{"compound": "trigonal titanium zirconium sulfide (Ti2ZrS6)", "space_group": "P-3m1, No. 164", "method": "DFT-PBE", "calculated band gap [eV]": 0.15}
{"compound": "orthorhombic ordered Ba0.5Sr0.5ZrO3", "space_group": "Amm2, No. 38", "system": "+2.4% [001] uniaxial strain, lateral dimensions fixed", "method": "AM05", "calculated band gap [eV]": 3.22}